Computed values

- MgPtPdGe(110) slab (F-43m, No. 216), 4.4 Å thick: MS-B86bl density of electronic states g(E) within roughly 0.2 eV on either side of the Fermi level 0.579 states/eV per atom
- LaYNi4Sn2(11-20) slab (P-6m2, No. 187), 8.7 Å thick: r2SCAN surface energy per unit area 1.3 J m⁻²
- ScHfCuGa(110) slab (F-43m, No. 216), 9.2 Å thick: vdW-DF net magnetic moment μ 0.0 Bohr magnetons per atom
- Cs2MgSi (Cmcm): PBEsol+D3 enthalpy of formation 0.0 eV/atom
- Zr2Si(100) slab (I4/mmm, No. 139), 9.7 Å thick: LDA vacuum work function 3.4 eV
- BaSrAg2Sb2 (P-3m1), neutral Ag vacancy, 24-atom cell, from the pure elements: PET-OMat-S (machine-learned potential) E_form 0.4 eV
- Pd2P (Fm-3m, No. 225): SCAN+rVV10 density of electronic states g(E) within roughly 0.4 eV on either side of the Fermi level 0.656 states/eV per atom
- Sr2IrNiGa4 (Pm, No. 6): PBEsol mean atomic volume 20 Å³ per atom
- CaLaPdAg (Pm): PET-OMat-S (machine-learned potential) incompressibility 47 GPa
- SrLu2O4 (Cmcm, No. 63), neutral Kr interstitial, 28-site supercell, all Δμ = 0 relative to the elemental phases: PET-OMat-S (machine-learned potential) E_form 6.6 eV
- MgTaRu2 (Fm-3m), (110) surface, 4.4 Å film: r2SCAN vacuum work function 4.4 eV
- GaAl3P3Sb (P3m1, No. 156), Sn substitutional on Ga, 1/4 substitution: HSE06 theoretical occupied-unoccupied gap 0.000 eV
- Gd2CCl (R-3m, No. 166): r2SCAN mean atomic volume 20 Å³ per atom
- Ba6PtS5(010) slab (C2/m, No. 12), 6.7 Å thick: PBEsol surface energy per unit area 0.8 J m⁻²
- Fe2Pt9Au (P4/mmm), Pd substituting for Pt (site 3 of 4), 1 in 36: PET-OMat-S (machine-learned potential) substitution energy 0.1 eV
- V2Sn2S5Se3 (Cm, No. 8): rVV10 density of electronic states g(E) within roughly 0.4 eV on either side of the Fermi level 0.513 states/eV per atom, near-EF spin polarization 16.17 %, largest on-site spin moment 1.083 Bohr magnetons
- YZrZn2 (P4/mmm, No. 123): r2SCAN+SOC density of electronic states g(E) within roughly 0.2 eV on either side of the Fermi level 0.737 states/eV per atom, Fermi velocity averaged over the Fermi surface 2.589 10⁵ m/s
- BaHfSe3(001) slab (Cmcm, No. 63), 10.4 Å thick: HSE06 theoretical smallest direct gap 2.115 eV
- Cd4SeS3 (Amm2, No. 38): Stillinger-Weber (force field) incompressibility 58 GPa
- ZnInF5 (C2/c, No. 15), Se substitutional on F (site 1 of 3), 1/20 substitution: HSE06 lattice constant a 8.922 Å, b lattice parameter 6.526 Å, c 7.914 Å, average bond length at the dopant site (3 nearest neighbors) 2.524 Å, relative change in mean atomic volume 7.708 %
- TaNbW2 (P4/mmm), (110) surface, 6.8 Å film: r2SCAN ⟨dNN⟩ 2.761 Å, z_max − z_min of the slab's atomic positions 4.572 Å, minimum nearest-neighbour distance 2.745 Å
- FePt4Ni4 (I4/mmm, No. 139): EAM (force field) lowest zone-center optical phonon frequency (negative if imaginary) 88.98 cm⁻¹
- La2InGa(110) slab (Fm-3m, No. 225), 10.8 Å thick: r2SCAN ⟨dNN⟩ 3.294 Å, z_max − z_min of the slab's atomic positions 8.553 Å, minimum nearest-neighbour distance 3.259 Å
- Ti2TaW2Mo4(100) slab (C2/m, No. 12), 6.4 Å thick: GAM (remark: doubtful: it includes the strain energy of another functional's geometry) surface energy per unit area 3.7 J m⁻²